Simulation summary

interfacial Ge in the Ru(0001)/β-Si3N4(0001) coincidence-lattice supercell, one solute atom per 1.58 nm², matched at 25:3 surface cells, rotated by 30°, Si3N4 strained by 2.6% and 2.6% | r2SCAN meta-GGA (remark: not checked against measurements; an idealized interface, with no sites tried inside the Si3N4; the fracture surfaces are metastable) | solute free-surface segregation energy, Ru fracture surface vs bulk Ru substitutional site (negative if favourable) -1.83 eV
chromium at the coincidence-lattice interface between Ru(0001) and the Ta-terminated (0001) face of WC-type TaN, one solute atom per 1.01 nm², matched at 16:13 surface cells, rotated by 13.9°, TaN strained by 2.2% and 2.2% | r2SCAN meta-GGA (remark: not checked against measurements; an idealized interface, with no sites tried inside the TaN; the host has moments that may be an artifact; the conductor would break within itself first) | surface segregation energy, substitutional solute in bulk Ru to the TaN fracture surface, negative if bound -0.06 eV